DFT results

HfSnPtS6 [P3m1] by vdW-DF3-opt2 => calculated band gap 0.57 eV
tetragonal MgCdY6Sn4 [P4/mmm, no. 123] by HSE12 => calculated band gap 0.00 eV